Calculated properties

Task: estimate the DFT-HSE06 result for Si-site Nb (Nb_Si) in 4H-SiC (+1 charged defect on a quasi-cubic Si site of the 4H lattice) (remark: from a small supercell, whose images affect the defect strongly).
Answer: d_Nb–C (3 nearest C) 2.00 angstrom, Nb–C bond-stretching force constant (3 nearest C neighbours) 15.8 eV/Å², d(Nb–C) for the 4th nearest C atom 2.03 angstrom and spring constant along the line from niobium to the 4th closest carbon atom 14.0 eV/Å²